{"formula": "F_O in a-InGaZnO4 (cooling rate 270 K/ps)", "case": "at an O site originally bonded to Ga at 1.82 Å, In at 2.14 Å, In at 2.32 Å", "xc": "r2SCAN", "remark": "a learned potential made the glass; not checked against measurements; one site in one model", "Fermi level, counted upwards from the conduction band minimum, at which the ion takes two electrons and parts into a neutral O vacancy and a distant ion (charge +1) [eV]": 0.70}